Calculated properties

Crystal & Case & Theory & Remark & Zn 2p core-level shift (CLS) from the mean Zn binding energy in the pristine film [eV] \\
\hline
InGaZnO$_4$ in the amorphous phase & Zn atom (neighbours O at 1.89 and 1.99 Å; H at 1.57 Å; nearest metal Zn at 2.94 Å; 1.57 Å from the defect) at an O vacancy holding one H (charge +1; as H on metal; the missing O was bonded to 1 Ga and 2 Zn; nearest metals Zn at 1.8 Å, Zn at 2.6 Å, Ga at 3.5 Å, Zn at 3.6 Å and Zn at 3.6 Å) & HSE06 ΔSCF on r2SCAN geometries & not checked against measurements; a learned potential made the glass; includes a lasting rearrangement of the glass; without the cell's charged background, about 0.2 eV higher per unit of positive charge & 1.13 \\